Simulation summary

Task: estimate the PBEsol result for B1 In1 N2 in R3m.
Answer: hole mass (harmonic mean over directions) 0.336 m_e